Calculated properties

An O atom (bonded to 1 In, 1 Ga and 1 Zn; 3.61 Å from the defect) at an O vacancy holding one H (charge +1; as H on metal; the missing O was bonded to 3 In and 1 Zn; nearest metals Zn at 2.0 Å, In at 2.0 Å, In at 2.7 Å, In at 3.1 Å and Ga at 3.3 Å) in InGaZnO4 quenched into the amorphous state at 3 K ps⁻¹ was studied in HSE06 on r2SCAN geometries (remark: such values missed their lab check; a learned potential made the glass), where its C_Q(¹⁷O) equals 5.59 MHz.